First-principles data

r²SCAN predicts that Th4Ca2P5 [I4/mmm, tetragonal] has a magnetic moment per atom of 0.00 μB/atom.
r²SCAN predicts that MgC2 [P-6m2] has a magnetic moment per atom of 0.00 μB/atom.
r2SCAN+rVV10 gives ScSbS3 [R3m, rhombohedral] a magnetic moment per atom of 0.00 μB/atom.
HSE gives SnGeAs3P [P2] a magnetic moment per atom of 0.00 μB/atom.
r2SCAN+U predicts that Co4B6O13 [I-43m, cubic] has a magnetic moment per atom of 0.00 μB/atom.
r²SCAN predicts that IrReGeSi2 [Pbcn, orthorhombic] has a magnetic moment per atom of 0.00 μB/atom.
GGA-PBEsol gives Be2PdRh [Fm-3m, cubic] a magnetic moment per atom of 0.00 μB/atom.
r²SCAN predicts that Ag8Ba [I4/m, tetragonal] has a magnetic moment per atom of 0.00 μB/atom.
r²SCAN gives Os2ScSb [Fm-3m, cubic] a magnetic moment per atom of 0.00 μB/atom.
GGA-PBEsol gives V4C3 [Cmmm] a magnetic moment per atom of 0.00 μB/atom.
r²SCAN predicts that CoNiPtSi6 [Imm2] has a magnetic moment per atom of 0.00 μB/atom.
HSE gives Be2Zn3S5 [Cm, monoclinic] a magnetic moment per atom of 0.00 μB/atom.
HSE gives Pd3CaO6 [Cmmm, orthorhombic] a magnetic moment per atom of 0.00 μB/atom.
r2SCAN+rVV10 gives TiSnSi2Se6 [R3] a magnetic moment per atom of 0.00 μB/atom.
r²SCAN predicts that IrRu7O16 [Immm, orthorhombic] has a magnetic moment per atom of 0.03 μB/atom.
r²SCAN predicts that Na2Sr2N [P-3m1] has a magnetic moment per atom of 0.00 μB/atom.
r2SCAN+rVV10 gives Si3B4O12 [C2, monoclinic] a magnetic moment per atom of 0.00 μB/atom.
r²SCAN predicts that tetragonal calcium disilicide has a magnetic moment per atom of 0.00 μB/atom.
r2SCAN+rVV10 predicts that Ga3Te2Se [Cmcm, orthorhombic] has a magnetic moment per atom of 0.00 μB/atom.
r2SCAN+rVV10 predicts that Cr3FeTb4O12 [P2/m, monoclinic] (remark: 4f moments left out) has a magnetic moment per atom of 0.00 μB/atom.
r²SCAN predicts that ordered TlAgHg0.5Zn1.5As2Se6 [P1, triclinic] has a magnetic moment per atom of 0.00 μB/atom.
r²SCAN predicts that InPdMgSc [F-43m, cubic] has a magnetic moment per atom of 0.00 μB/atom.
r2SCAN+rVV10 gives In5AsSe9 [P63cm, hexagonal] a magnetic moment per atom of 0.00 μB/atom.
r²SCAN predicts that Tc3O8 [P4/mmm, tetragonal] (remark: the magnetic order is undecided) has a magnetic moment per atom of 0.00 μB/atom.